Relaxed structures from a DFT study of SiBr2 adsorbed on Si-terminated NbSi2(10-12) precovered with 15.6 Si per nm²

They can include metastable forms and reference structures, such as a clean host or a free molecule. Learned potentials proposed many of the starting structures, and made any amorphous part.

A slab (Br2Nb27Si85), relaxed in rev-vdW-DF2 with the first 45 atoms held:
114
Lattice="14.3393 0 0 -4.658 10.7008 0 0 0 27.5" pbc="T T F"
Si 10.837 1.617 6
Si 6.56 2.243 6.037
Si -0.275 5.184 6
Si 9.787 5.81 6.037
Si 2.952 8.751 6
Si -1.325 9.377 6.037
Si 13.782 0.504 6.487
Si 2.67 4.071 6.487
Si 5.897 7.638 6.487
Nb 8.364 0.541 6.881
Si 4.105 1.081 6.863
Nb 11.592 4.108 6.881
Si 7.332 4.648 6.863
Nb 0.479 7.674 6.881
Si 10.559 8.215 6.863
Nb 0.284 2.986 7.313
Nb 3.511 6.553 7.313
Nb 6.738 10.12 7.313
Nb 1.702 0.082 7.744
Nb 4.929 3.648 7.744
Nb 8.156 7.215 7.744
Si 9.119 3.031 7.763
Si -1.993 6.598 7.763
Si 1.234 10.165 7.763
Si 12.238 1.901 8.138
Si 1.126 5.468 8.138
Si 4.353 9.035 8.138
Si 6.803 2.023 8.588
Si 2.526 2.649 8.626
Si 10.03 5.59 8.588
Si 5.753 6.216 8.626
Si -1.082 9.157 8.588
Si 8.981 9.783 8.626
Si 9.748 0.911 9.076
Si -1.364 4.478 9.076
Si 1.863 8.045 9.076
Nb 4.331 0.947 9.47
Si 0.071 1.487 9.451
Nb 7.558 4.514 9.47
Si 3.298 5.054 9.451
Nb 10.785 8.081 9.47
Si 6.525 8.621 9.451
Nb 10.589 3.393 9.901
Nb -0.523 6.96 9.901
Nb 2.704 10.526 9.901
Nb 12 0.498 10.335
Si 5.084 3.44 10.317
Nb 0.875 4.061 10.333
Nb 4.106 7.623 10.339
Si -2.794 10.565 10.335
Si 8.307 7.006 10.354
Si 8.23 2.279 10.7
Si 11.417 5.861 10.701
Si 0.34 9.406 10.7
Si 12.825 2.967 11.081
Si 2.697 2.396 11.156
Si 5.95 5.964 11.221
Si 1.725 6.619 11.178
Si 9.235 9.556 11.168
Si 4.95 10.181 11.167
Si 5.799 1.31 11.593
Si -2.118 8.443 11.645
Si 8.979 4.902 11.654
Nb 0.3 1.363 12.082
Si 10.421 1.931 12.126
Nb 3.468 4.875 12.113
Si -0.795 5.628 12.099
Nb 6.747 8.475 12.097
Si 2.537 8.984 12.073
Nb 3.437 0.203 12.395
Nb 6.602 3.753 12.444
Nb 9.767 7.371 12.514
Si 12.204 0.285 12.92
Nb 11.181 4.508 12.928
Nb 0.079 8.05 12.936
Nb 8.009 0.902 13.008
Si 4.272 7.284 12.971
Si 4.305 2.648 13.064
Si -0.739 3.484 13.284
Si 7.365 6.164 13.338
Si -3.501 9.809 13.305
Si 1.322 5.614 13.403
Si 1.692 3.168 13.483
Si 8.906 3.285 13.567
Si 5.033 9.717 13.622
Si 1.159 10.329 13.564
Si -2.226 6.901 13.787
Si 8.423 8.964 14.189
Si 14.009 0.516 14.627
Si 10.498 0.946 14.657
Si 6.388 2.245 14.77
Si -1.278 9.725 14.783
Si 3.835 4.935 14.914
Si 4.126 1.327 15.025
Si 6.177 4.588 15.001
Si 9.549 6.283 14.994
Si 6.44 7.91 14.973
Si 4.051 7.956 15.302
Si 12.377 3.816 15.403
Si 3.024 10.133 15.388
Si 10.006 4.027 15.498
Si 0.959 6.779 15.476
Si 2.593 3.007 15.674
Si 0.818 9.111 15.727
Si 8.519 1.664 15.896
Si -1.268 6.011 16.005
Si -3.244 9.839 16.036
Si -3.098 7.466 16.11
Si 7.475 6.146 16.221
Si 13.105 1.766 16.438
Si 3.017 6.329 16.662
Si 0.87 2.559 17.27
Br 0.313 4.473 18.429
Br 1.745 1.231 18.892

A slab (Br2Nb27Si85), relaxed in rev-vdW-DF2 with the first 45 atoms held:
114
Lattice="14.3393 0 0 -4.658 10.7008 0 0 0 27.5" pbc="T T F"
Si 10.837 1.617 6
Si 6.56 2.243 6.037
Si -0.275 5.184 6
Si 9.787 5.81 6.037
Si 2.952 8.751 6
Si -1.325 9.377 6.037
Si 13.782 0.504 6.487
Si 2.67 4.071 6.487
Si 5.897 7.638 6.487
Nb 8.364 0.541 6.881
Si 4.105 1.081 6.863
Nb 11.592 4.108 6.881
Si 7.332 4.648 6.863
Nb 0.479 7.674 6.881
Si 10.559 8.215 6.863
Nb 0.284 2.986 7.313
Nb 3.511 6.553 7.313
Nb 6.738 10.12 7.313
Nb 1.702 0.082 7.744
Nb 4.929 3.648 7.744
Nb 8.156 7.215 7.744
Si 9.119 3.031 7.763
Si -1.993 6.598 7.763
Si 1.234 10.165 7.763
Si 12.238 1.901 8.138
Si 1.126 5.468 8.138
Si 4.353 9.035 8.138
Si 6.803 2.023 8.588
Si 2.526 2.649 8.626
Si 10.03 5.59 8.588
Si 5.753 6.216 8.626
Si -1.082 9.157 8.588
Si 8.981 9.783 8.626
Si 9.748 0.911 9.076
Si -1.364 4.478 9.076
Si 1.863 8.045 9.076
Nb 4.331 0.947 9.47
Si 0.071 1.487 9.451
Nb 7.558 4.514 9.47
Si 3.298 5.054 9.451
Nb 10.785 8.081 9.47
Si 6.525 8.621 9.451
Nb 10.589 3.393 9.901
Nb -0.523 6.96 9.901
Nb 2.704 10.526 9.901
Nb 12.002 0.495 10.345
Si 5.098 3.445 10.312
Nb 0.889 4.067 10.315
Nb 4.102 7.635 10.312
Si -2.806 10.55 10.322
Si 8.326 7.028 10.354
Si 8.224 2.253 10.702
Si 11.463 5.857 10.715
Si 0.322 9.399 10.71
Si 2.69 2.402 11.133
Si 12.838 3.043 11.139
Si 5.977 5.993 11.142
Si 1.722 6.625 11.171
Si 9.222 9.535 11.182
Si 4.918 10.177 11.288
Si 5.779 1.297 11.597
Si 8.987 4.928 11.629
Si -2.173 8.39 11.671
Nb 6.782 8.474 12.014
Nb 0.318 1.388 12.138
Si 10.393 1.909 12.087
Nb 3.578 4.997 12.124
Si -0.721 5.477 12.116
Si 2.555 9.038 12.152
Nb 3.361 0.216 12.389
Nb 6.553 3.745 12.476
Nb 9.768 7.366 12.668
Si 12.096 0.288 12.935
Si 1.104 3.992 12.91
Nb 11.209 4.418 12.857
Si 4.331 7.502 12.915
Nb 7.926 0.88 13.038
Si 4.209 2.637 12.982
Nb 0.033 8.051 12.978
Si 7.412 6.146 13.198
Si -3.582 9.848 13.29
Si 8.883 3.259 13.493
Si -1.089 3.013 13.645
Si 1.024 10.379 13.565
Si 2.161 6.667 13.724
Si -2.153 6.725 13.781
Si 8.239 8.917 14.182
Si 10.105 0.088 14.295
Si 5.413 4.822 14.576
Si 5.858 8.429 14.59
Si 13.857 0.423 14.729
Si 2.999 4.381 14.731
Si 1.459 2.466 14.789
Si -1.486 9.852 14.821
Si 6.114 2.365 14.859
Si 3.747 1.483 14.98
Si 8.886 6.226 15.272
Si 9.935 4.096 15.422
Si 12.254 4.268 15.416
Si 0.265 6.896 15.429
Si 10.753 7.623 15.487
Si 2.658 10.314 15.5
Si 9.133 1.83 15.573
Si 0.531 9.167 15.724
Si 3.71 8.128 15.846
Si 6.59 6.48 15.865
Si -0.57 2.384 16.174
Si 2.365 6.136 16.228
Si -3.457 9.888 16.161
Si -1.748 6.314 16.544
Si 7.204 1.583 16.926
Si 5.374 7.674 17.52
Br 6.629 9.485 18.039
Br 4.808 6.628 19.422

A slab (Br2Nb27Si85), relaxed in rev-vdW-DF2 with the first 45 atoms held:
114
Lattice="14.3393 0 0 -4.658 10.7008 0 0 0 27.5" pbc="T T F"
Si 10.837 1.617 6
Si 6.56 2.243 6.037
Si -0.275 5.184 6
Si 9.787 5.81 6.037
Si 2.952 8.751 6
Si -1.325 9.377 6.037
Si 13.782 0.504 6.487
Si 2.67 4.071 6.487
Si 5.897 7.638 6.487
Nb 8.364 0.541 6.881
Si 4.105 1.081 6.863
Nb 11.592 4.108 6.881
Si 7.332 4.648 6.863
Nb 0.479 7.674 6.881
Si 10.559 8.215 6.863
Nb 0.284 2.986 7.313
Nb 3.511 6.553 7.313
Nb 6.738 10.12 7.313
Nb 1.702 0.082 7.744
Nb 4.929 3.648 7.744
Nb 8.156 7.215 7.744
Si 9.119 3.031 7.763
Si -1.993 6.598 7.763
Si 1.234 10.165 7.763
Si 12.238 1.901 8.138
Si 1.126 5.468 8.138
Si 4.353 9.035 8.138
Si 6.803 2.023 8.588
Si 2.526 2.649 8.626
Si 10.03 5.59 8.588
Si 5.753 6.216 8.626
Si -1.082 9.157 8.588
Si 8.981 9.783 8.626
Si 9.748 0.911 9.076
Si -1.364 4.478 9.076
Si 1.863 8.045 9.076
Nb 4.331 0.947 9.47
Si 0.071 1.487 9.451
Nb 7.558 4.514 9.47
Si 3.298 5.054 9.451
Nb 10.785 8.081 9.47
Si 6.525 8.621 9.451
Nb 10.589 3.393 9.901
Nb -0.523 6.96 9.901
Nb 2.704 10.526 9.901
Nb 12 0.494 10.333
Si 5.087 3.441 10.285
Nb 0.883 4.059 10.324
Nb 4.104 7.637 10.348
Si -2.802 10.538 10.339
Si 8.333 7.056 10.35
Si 8.197 2.273 10.69
Si 11.471 5.84 10.721
Si 0.318 9.409 10.723
Si 2.686 2.38 11.146
Si 6.002 6.017 11.126
Si 12.854 3.022 11.171
Si 1.715 6.624 11.164
Si 9.26 9.53 11.19
Si 4.921 10.165 11.214
Si 5.797 1.286 11.587
Si 9.009 4.967 11.584
Si -2.145 8.38 11.689
Si 10.363 1.878 12.004
Nb 0.331 1.342 12.12
Nb 3.565 4.957 12.119
Si -0.71 5.464 12.109
Nb 6.768 8.528 12.082
Si 2.526 9.022 12.119
Nb 3.37 0.226 12.448
Nb 6.542 3.777 12.391
Nb 9.803 7.343 12.641
Si 12.311 0.299 12.9
Si 1.129 3.975 12.901
Nb 11.19 4.358 12.913
Si 4.257 2.62 12.968
Si 4.399 7.362 12.966
Nb 0.079 7.994 12.962
Nb 7.944 0.893 13.077
Si 7.378 6.191 13.284
Si -3.52 9.767 13.307
Si 8.825 3.366 13.398
Si 1.006 10.391 13.557
Si -1.145 2.968 13.696
Si 2.05 6.477 13.727
Si -2.141 6.701 13.814
Si 5.366 10.274 13.781
Si 8.314 8.886 14.195
Si 5.403 4.915 14.445
Si 11.225 1.79 14.597
Si 1.051 2.364 14.717
Si 14.044 0.253 14.844
Si 6.289 2.482 14.758
Si 3.071 4.166 14.774
Si 6.031 8.274 14.787
Si -1.448 10.167 15.027
Si 3.956 1.764 15.155
Si 3.601 7.752 15.235
Si 8.882 6.456 15.264
Si 2.818 9.963 15.301
Si 9.775 4.278 15.411
Si 12.13 4.473 15.469
Si 0.242 6.875 15.45
Si 10.841 7.734 15.535
Si 8.567 2.184 15.554
Si 0.567 9.162 15.688
Si 6.6 6.365 16.049
Si -1.005 2.382 16.119
Si 2.348 5.95 16.268
Si -3.385 9.934 16.362
Si -1.796 6.435 16.64
Si 8.366 0.475 17.12
Br 5.653 10.362 17.919
Br 7 0.912 18.839

A slab (Br2Nb27Si85), relaxed in rev-vdW-DF2 with the first 45 atoms held:
114
Lattice="14.3393 0 0 -4.658 10.7008 0 0 0 27.5" pbc="T T F"
Si 10.837 1.617 6
Si 6.56 2.243 6.037
Si -0.275 5.184 6
Si 9.787 5.81 6.037
Si 2.952 8.751 6
Si -1.325 9.377 6.037
Si 13.782 0.504 6.487
Si 2.67 4.071 6.487
Si 5.897 7.638 6.487
Nb 8.364 0.541 6.881
Si 4.105 1.081 6.863
Nb 11.592 4.108 6.881
Si 7.332 4.648 6.863
Nb 0.479 7.674 6.881
Si 10.559 8.215 6.863
Nb 0.284 2.986 7.313
Nb 3.511 6.553 7.313
Nb 6.738 10.12 7.313
Nb 1.702 0.082 7.744
Nb 4.929 3.648 7.744
Nb 8.156 7.215 7.744
Si 9.119 3.031 7.763
Si -1.993 6.598 7.763
Si 1.234 10.165 7.763
Si 12.238 1.901 8.138
Si 1.126 5.468 8.138
Si 4.353 9.035 8.138
Si 6.803 2.023 8.588
Si 2.526 2.649 8.626
Si 10.03 5.59 8.588
Si 5.753 6.216 8.626
Si -1.082 9.157 8.588
Si 8.981 9.783 8.626
Si 9.748 0.911 9.076
Si -1.364 4.478 9.076
Si 1.863 8.045 9.076
Nb 4.331 0.947 9.47
Si 0.071 1.487 9.451
Nb 7.558 4.514 9.47
Si 3.298 5.054 9.451
Nb 10.785 8.081 9.47
Si 6.525 8.621 9.451
Nb 10.589 3.393 9.901
Nb -0.523 6.96 9.901
Nb 2.704 10.526 9.901
Nb 12.003 0.493 10.338
Si 5.089 3.442 10.3
Nb 0.88 4.054 10.316
Nb 4.108 7.631 10.332
Si -2.804 10.544 10.348
Si 8.319 7.039 10.354
Si 8.195 2.278 10.712
Si 11.469 5.847 10.711
Si 0.318 9.411 10.72
Si 2.693 2.402 11.175
Si 12.849 3.015 11.17
Si 5.978 5.981 11.171
Si 1.71 6.633 11.158
Si 9.262 9.517 11.193
Si 4.941 10.151 11.185
Si 5.784 1.312 11.608
Si 9.005 4.956 11.598
Si -2.129 8.388 11.687
Si 10.375 1.879 12.013
Nb 3.508 4.95 12.047
Nb 0.306 1.323 12.112
Si -0.698 5.449 12.076
Nb 6.772 8.496 12.099
Si 2.541 9.009 12.1
Nb 6.568 3.774 12.447
Nb 3.367 0.242 12.464
Nb 9.811 7.327 12.634
Si 12.276 0.257 12.914
Si 1.183 3.983 12.917
Nb 11.209 4.374 12.89
Si 4.362 7.333 12.935
Nb 0.104 7.971 12.945
Nb 7.97 0.892 13.104
Si 4.27 2.679 13.053
Si 7.373 6.173 13.295
Si -3.517 9.743 13.317
Si 8.859 3.367 13.436
Si 1.022 10.341 13.524
Si -0.999 3.183 13.685
Si 2.073 6.392 13.725
Si 5.314 10.122 13.722
Si -2.117 6.723 13.767
Si 8.335 8.864 14.217
Si 11.482 1.844 14.533
Si 1.165 2.292 14.656
Si 3.855 4.601 14.698
Si 14.053 0.26 14.815
Si 6.321 2.281 14.791
Si 6.039 8.117 14.81
Si 6.203 4.65 15.044
Si -1.42 10.214 15.056
Si 3.815 1.852 15.191
Si 3.631 7.793 15.222
Si 9.018 6.48 15.274
Si 2.792 9.991 15.327
Si 9.228 1.934 15.411
Si 9.863 4.271 15.423
Si 12.211 4.54 15.444
Si 0.34 6.832 15.428
Si -3.377 7.757 15.552
Si 0.578 9.135 15.658
Si -0.91 2.463 16.082
Si 2.516 5.948 16.246
Si 6.933 6.499 16.395
Si -3.376 9.968 16.353
Si -1.696 6.452 16.669
Si 8.475 0.487 17.081
Br 5.48 10.068 18.121
Br 7.15 1.407 18.634

A slab (Br2Nb27Si85), relaxed in rev-vdW-DF2 with the first 45 atoms held:
114
Lattice="14.3393 0 0 -4.658 10.7008 0 0 0 27.5" pbc="T T F"
Si 10.837 1.617 6
Si 6.56 2.243 6.037
Si -0.275 5.184 6
Si 9.787 5.81 6.037
Si 2.952 8.751 6
Si -1.325 9.377 6.037
Si 13.782 0.504 6.487
Si 2.67 4.071 6.487
Si 5.897 7.638 6.487
Nb 8.364 0.541 6.881
Si 4.105 1.081 6.863
Nb 11.592 4.108 6.881
Si 7.332 4.648 6.863
Nb 0.479 7.674 6.881
Si 10.559 8.215 6.863
Nb 0.284 2.986 7.313
Nb 3.511 6.553 7.313
Nb 6.738 10.12 7.313
Nb 1.702 0.082 7.744
Nb 4.929 3.648 7.744
Nb 8.156 7.215 7.744
Si 9.119 3.031 7.763
Si -1.993 6.598 7.763
Si 1.234 10.165 7.763
Si 12.238 1.901 8.138
Si 1.126 5.468 8.138
Si 4.353 9.035 8.138
Si 6.803 2.023 8.588
Si 2.526 2.649 8.626
Si 10.03 5.59 8.588
Si 5.753 6.216 8.626
Si -1.082 9.157 8.588
Si 8.981 9.783 8.626
Si 9.748 0.911 9.076
Si -1.364 4.478 9.076
Si 1.863 8.045 9.076
Nb 4.331 0.947 9.47
Si 0.071 1.487 9.451
Nb 7.558 4.514 9.47
Si 3.298 5.054 9.451
Nb 10.785 8.081 9.47
Si 6.525 8.621 9.451
Nb 10.589 3.393 9.901
Nb -0.523 6.96 9.901
Nb 2.704 10.526 9.901
Nb 12.005 0.493 10.324
Si 5.096 3.447 10.29
Nb 0.881 4.064 10.314
Si -2.806 10.539 10.322
Si 8.343 7.026 10.365
Nb 4.105 7.642 10.352
Si 8.19 2.276 10.693
Si 11.456 5.839 10.737
Si 0.314 9.403 10.712
Si 2.682 2.388 11.114
Si 6.008 6.021 11.141
Si 12.856 3.028 11.17
Si 1.709 6.615 11.165
Si 9.247 9.525 11.179
Si 4.933 10.177 11.207
Si 5.775 1.299 11.593
Si 8.98 4.893 11.684
Si -2.151 8.374 11.668
Si 10.34 1.882 11.994
Nb 0.362 1.364 12.127
Nb 3.576 4.996 12.115
Si -0.717 5.462 12.112
Nb 6.775 8.535 12.089
Si 2.51 9.029 12.097
Nb 3.372 0.213 12.397
Nb 6.525 3.776 12.431
Nb 9.79 7.356 12.661
Si 12.304 0.321 12.882
Si 4.198 2.633 12.941
Si 1.092 3.952 12.896
Nb 11.214 4.348 12.923
Nb 7.928 0.89 13.002
Si 4.397 7.413 12.976
Nb 0.055 8.023 12.986
Si 7.381 6.202 13.309
Si -3.546 9.789 13.261
Si 8.75 3.299 13.638
Si 1.013 10.387 13.556
Si -1.09 2.937 13.72
Si 2.081 6.562 13.732
Si -2.15 6.717 13.814
Si 5.334 10.268 13.754
Si 8.333 8.974 14.215
Si 11.117 1.812 14.462
Si 5.368 4.956 14.472
Si 2.952 4.345 14.698
Si 14.084 0.386 14.791
Si 1.394 2.425 14.804
Si 5.981 2.546 14.808
Si 6.079 8.316 14.8
Si -1.435 9.882 14.835
Si 3.732 1.536 14.988
Si 8.861 6.519 15.319
Si 3.653 7.858 15.275
Si 2.769 10.046 15.31
Si 9.904 4.416 15.38
Si 12.31 4.529 15.384
Si 0.301 6.932 15.482
Si 10.825 7.769 15.548
Si 7.9 1.55 15.682
Si 0.572 9.216 15.775
Si -0.716 2.455 16.102
Si 6.571 6.393 16.08
Si 2.397 6.062 16.302
Si -3.313 9.984 16.279
Si -1.763 6.472 16.634
Si 9.339 2.795 17
Br 10.831 1.662 18.245
Br 8.061 3.91 18.504

A slab (Nb27Si84), relaxed in rev-vdW-DF2 with the first 45 atoms held:
111
Lattice="14.3393 0 0 -4.658 10.7008 0 0 0 27.5" pbc="T T F"
Si 10.837 1.617 6
Si 6.56 2.243 6.037
Si -0.275 5.184 6
Si 9.787 5.81 6.037
Si 2.952 8.751 6
Si -1.325 9.377 6.037
Si 13.782 0.504 6.487
Si 2.67 4.071 6.487
Si 5.897 7.638 6.487
Nb 8.364 0.541 6.881
Si 4.105 1.081 6.863
Nb 11.592 4.108 6.881
Si 7.332 4.648 6.863
Nb 0.479 7.674 6.881
Si 10.559 8.215 6.863
Nb 0.284 2.986 7.313
Nb 3.511 6.553 7.313
Nb 6.738 10.12 7.313
Nb 1.702 0.082 7.744
Nb 4.929 3.648 7.744
Nb 8.156 7.215 7.744
Si 9.119 3.031 7.763
Si -1.993 6.598 7.763
Si 1.234 10.165 7.763
Si 12.238 1.901 8.138
Si 1.126 5.468 8.138
Si 4.353 9.035 8.138
Si 6.803 2.023 8.588
Si 2.526 2.649 8.626
Si 10.03 5.59 8.588
Si 5.753 6.216 8.626
Si -1.082 9.157 8.588
Si 8.981 9.783 8.626
Si 9.748 0.911 9.076
Si -1.364 4.478 9.076
Si 1.863 8.045 9.076
Nb 4.331 0.947 9.47
Si 0.071 1.487 9.451
Nb 7.558 4.514 9.47
Si 3.298 5.054 9.451
Nb 10.785 8.081 9.47
Si 6.525 8.621 9.451
Nb 10.589 3.393 9.901
Nb -0.523 6.96 9.901
Nb 2.704 10.526 9.901
Nb 12.005 0.499 10.325
Si 5.094 3.446 10.304
Nb 0.881 4.055 10.323
Nb 4.108 7.635 10.326
Si -2.796 10.54 10.347
Si 8.33 7.018 10.357
Si 8.194 2.28 10.7
Si 11.462 5.844 10.716
Si 0.321 9.412 10.711
Si 2.682 2.406 11.187
Si 12.853 3.026 11.164
Si 5.973 5.984 11.172
Si 1.707 6.64 11.158
Si 9.253 9.522 11.192
Si 4.938 10.156 11.199
Si 5.763 1.313 11.617
Si 8.978 4.902 11.659
Si -2.129 8.394 11.682
Si 10.352 1.88 12.016
Nb 3.506 4.966 12.048
Nb 0.311 1.321 12.105
Si -0.709 5.449 12.097
Nb 6.775 8.509 12.093
Si 2.539 9.018 12.097
Nb 6.579 3.774 12.449
Nb 3.374 0.24 12.465
Nb 9.821 7.325 12.613
Si 12.288 0.297 12.892
Si 1.143 4.026 12.938
Nb 11.207 4.385 12.883
Si 4.358 7.367 12.925
Nb 0.097 7.988 12.922
Nb 7.95 0.897 13.002
Si 4.256 2.698 13.031
Si 7.399 6.18 13.253
Si -3.507 9.747 13.33
Si 1.059 10.328 13.535
Si 8.87 3.27 13.576
Si -1.159 2.945 13.675
Si 2.084 6.426 13.719
Si -2.102 6.709 13.774
Si 5.36 10.24 13.765
Si 8.332 8.846 14.196
Si 11.213 1.758 14.642
Si 1.074 2.37 14.659
Si 3.81 4.603 14.711
Si 14.024 0.246 14.85
Si 6.362 2.313 14.81
Si 5.976 8.147 14.768
Si 6.17 4.738 14.979
Si -1.432 10.264 15.075
Si 3.892 1.886 15.193
Si 9.066 6.479 15.228
Si 3.589 7.935 15.207
Si 12.132 4.464 15.416
Si 0.377 6.888 15.435
Si 2.796 10.169 15.414
Si 9.795 4.22 15.501
Si -3.353 7.763 15.558
Si 0.578 9.201 15.652
Si 8.543 1.635 15.778
Si -0.995 2.375 16.089
Si 2.553 6.045 16.25
Si 6.962 6.561 16.338
Si -3.377 9.968 16.369
Si -1.666 6.393 16.594
